Computed values

We ran WC on Cu3Pt4 [R3, no. 146] (remark: doubtful: it includes the strain energy of another functional's geometry) and found that its formation energy per atom is -0.09 eV per atom.